Computed values

According to GGA-PBEsol, the (10-12) surface of nickeline (NiAs) (P63/mmc, no. 194) (without spin polarization) has a surface energy γ of 1.10 J/m2.

At the r²SCAN level, the (11-1) Rb2Nb3Cl9 surface (C2/m, no. 12) shows a surface energy γ of 0.16 J/m2.

At the r²SCAN level, the (10-12) Mg2TiIr3 surface (P-3m1, no. 164) shows a surface energy γ of 2.22 J/m2.

At the LDA level, the (20-21) Y3GeN2 surface (P63/mmc, no. 194) shows a surface energy γ of 1.44 J/m2.

According to r2SCAN+rVV10, the (210) Cd4Se3S surface (Pmn21, no. 31) has a surface energy γ of 0.45 J/m2.

According to r²SCAN, the (100) delta-Cr surface (without spin polarization) has a surface energy γ of 3.67 J/m2. As measured, Cr (Im-3m) has a mean surface energy of 2.3 J/m² (at the melting point).

According to r²SCAN, the (121) MgZnGe2P4 surface (I-4, no. 82) has a surface energy γ of 0.91 J/m2.

According to r²SCAN, the (11-3) ZrTi2O6 surface (P1, no. 1) has a surface energy γ of 1.21 J/m2.

At the r2SCAN+rVV10 level, the (310) MgCd4S5 surface (I-4, no. 82) shows a surface energy γ of 0.78 J/m2.

At the r²SCAN level, the (0001) YPt2Sn surface (P63/mmc, no. 194) shows a surface energy γ of 1.43 J/m2.

According to r²SCAN, the (13-41) MgAg6Zn6 surface (R-3, no. 148) has a surface energy γ of 0.89 J/m2.

According to r²SCAN, the (010) Sr4CoTaO8 surface (Cmmm, no. 65) (without spin polarization) has a surface energy γ of 0.75 J/m2.

At the GGA-PBEsol level, the (110) γ-TiAl surface (P4/mmm, no. 123) shows a surface energy γ of 1.83 J/m2.

At the r²SCAN level, the (211) surface of Th2ScGa2 (P4/mbm) shows a surface energy γ of 1.38 J/m2.

At the r²SCAN level, the (10-10) Sr9Sn3O2 surface (P-3m1, no. 164) shows a surface energy γ of 0.63 J/m2.

According to r²SCAN, the (01-12) LiSr3TaO6 surface (R-3c, no. 167) (remark: may be polar) has a surface energy γ of 1.93 J/m2.

At the r²SCAN level, the (11-24) BaZn(CO3)F2 surface (P63/m, no. 176) shows a surface energy γ of 0.61 J/m2.

At the RPBE level, the (212) RhIn3 surface (P42/mnm, no. 136) shows a surface energy γ of 0.62 J/m2.

At the r²SCAN level, the (001) surface of MgTiNi (P4/nmm) (no spin) shows a surface energy γ of 0.78 J/m2.

According to r²SCAN, the (017) Pd4Ag3 surface (Immm, no. 71) has a surface energy γ of 1.25 J/m2.

At the rev-vdW-DF2 level, the (10-1) surface of NbTe3 (P21/m) shows a surface energy γ of 0.12 J/m2.

According to r²SCAN, the (103) Sr3Pd4Sb4 surface (Immm, no. 71) has a surface energy γ of 0.73 J/m2.

According to r2SCAN+rVV10, the (116) surface of BeGeAs2 (I-42d) has a surface energy γ of 1.15 J/m2.

At the r²SCAN level, the (20-3) surface of Hf2Zr3N4 (C2/m) shows a surface energy γ of 1.68 J/m2.

According to r²SCAN, the (210) Mo3PdPtN surface (P213, no. 198) has a surface energy γ of 2.56 J/m2.

According to r2SCAN+rVV10, the (11-23) surface of Zr3N2 (R-3c) has a surface energy γ of 2.22 J/m2.

According to r²SCAN, the (10-2) Ta3Ni7 surface (P-1, no. 2) (without spin polarization) has a surface energy γ of 2.87 J/m2.

According to r²SCAN, the (71-1) surface of HfZr4N (C2/c) has a surface energy γ of 2.03 J/m2.

At the r²SCAN level, the (001) La9In4 surface (I4/m, no. 87) shows a surface energy γ of 0.82 J/m2.

According to r2SCAN+rVV10, the (123) surface of K2Zn3Se4 (Ibam) has a surface energy γ of 0.41 J/m2.

According to GGA-PBEsol, the (100) Sr4Bi3 surface (I-43d, no. 220) has a surface energy γ of 0.52 J/m2.

According to r2SCAN+rVV10, the (001) surface of BiGe3Te6 (P-1) has a surface energy γ of 0.16 J/m2.